DFT results

We ran r²SCAN on r²SCAN+rVV10 geometries on a surface Ru atom (bonded to 9 Ru, and to Si of the adsorbate; level with the adsorbate-free surface's top heavy atom; one of 2 alike) beside reacted SiI4 (split into Si (on Ru) and 4 × I (on Ru)) on clean Ru(0001) (coverage 0.99 per nm²) (remark: other products may be lower) and found that its Ru Bader charge (ground state) is -0.28 e, its Bader charge on Ru in the core-hole state, including the charge of the hole is -0.53 e and its spread of initial-state Ru 3d5/2 binding-energy shifts over like sites (maximum minus minimum) is 0.09 eV.